First-principles data

r²SCAN predicts that HfTiMnAu (P4mm) has a DOS near E<sub>F</sub> (about ±0.2 eV) of 0.748 states/eV per atom and an average band velocity magnitude at E<sub>F</sub> of 3.443 10⁵ m/s.
PBEsol on HSE06 bands + spin-orbit coupling gives Zr<sub>2</sub>N<sub>2</sub>O (I4/mmm) (ε<sub>biax</sub> = +1.6% in the (001) plane) an isotropic average of the electron mobility at T = 300 K of 182.0 cm²/(V s), an electron mobility at 300 K averaged over directions in the strained plane of 271.9 cm²/(V s), an electron mobility perpendicular to the strained plane at 300 K of 2.041 cm²/(V s), an isotropically averaged hole mobility (T = 300 K) of 74.65 cm²/(V s), a mean in-plane hole mobility at 300 K (plane of strain) of 111.7 cm²/(V s) and a hole mobility perpendicular to the strained plane at 300 K of 0.498 cm²/(V s).
r²SCAN gives Cu<sub>2</sub>CdSiS<sub>2</sub>Te<sub>2</sub> (C2) (-1% uniaxial deformation along [001]) (remark: without LO-TO splitting) an ω<sub>max</sub>(Γ) of 465 cm^-1.
r2SCAN+D3(BJ)+SOC gives BiSeBr (P63mc) (+2.25% biaxial strain in the (0001) plane) an energy difference ΔE with respect to the unstrained lattice of 6.041 meV atom⁻¹ and a mean in-plane stress σ<sub>∥</sub> (positive = tensile) of 1.325 GPa.
r²SCAN predicts that Ta<sub>2</sub>SiC (R-3m) has a volumetric mass density of 11.93 g/cc, a ⟨d<sub>NN</sub>⟩ of 2.318 angstrom, an a-axis length of 3.136 angstrom, a lattice constant c of 19.70 angstrom and a mean Si-site bond distance (CN = 12) of 2.951 angstrom.
HISS gives CdMg<sub>4</sub>SSe<sub>4</sub> (I-4m2) a theoretical VBM–CBM gap of 3.5 eV.
WC gives Sc<sub>4</sub>Ga<sub>3</sub>Si<sub>5</sub> (Cm) a theoretical VBM–CBM gap of 0.0 eV.
r²SCAN gives Ba<sub>2</sub>HfS<sub>4</sub> (I4/mmm) (ε<sub>biax</sub> = -0.75% in the (001) plane) a cell volume per atom of 27 A^3/atom.
evGW0@r2SCAN predicts that Zn<sub>5</sub>Se<sub>3</sub>STe (Cm) (ε<sub>biax</sub> = -1% in the (001) plane) has a theoretical direct gap E<sub>g</sub>,dir of 2.425 eV.
r2SCAN+D3(BJ)-ATM predicts that BaSrCaF<sub>6</sub> (Imm2) (remark: doubtful) has a m<sub>h</sub>* (harmonic average over directions) of 3.976 m0.
SOGGA gives Ru2CoAl4 (R-3m) (-2% uniaxial strain along [11-20]) a DOS near E<sub>F</sub> (about ±0.2 eV) of 0.511 states/eV per atom, an energy difference ΔE with respect to the unstrained lattice of 3.586 meV atom⁻¹ and a stress along the uniaxial loading direction (positive for tension) of -3.878 GPa.
MS2 predicts that ZrPdGe (P6<sub>3</sub>mc) has a theoretical VBM–CBM gap of 0.0 eV.
HSE gives ScTaN<sub>2</sub>O (Pmc2<sub>1</sub>) a theoretical VBM–CBM gap of 2.5 eV.
GGA-PBEsol gives W<sub>3</sub>NbSi<sub>2</sub>C<sub>6</sub> (P3m1) a theoretical VBM–CBM gap of 0.0 eV.
GW (G₀W₀@r2SCAN) gives Mg<sub>2</sub>BiN<sub>3</sub> (Cmc2<sub>1</sub>) a theoretical VBM–CBM gap of 1.6 eV.
r²SCAN predicts that In<sub>2</sub>GaAs<sub>3</sub> (P3m1) has a volumetric mass density of 5.457 g/cc, a ⟨d<sub>NN</sub>⟩ of 2.547 angstrom, an a-axis length of 4.219 angstrom, a lattice constant c of 20.69 angstrom and a mean As-site bond distance (CN = 4) of 2.586 angstrom.